Computed values

[PET-OMAD-S (machine-learned potential)] MgCdS2 (space group R3m): volume = 23.6 Å³ per atom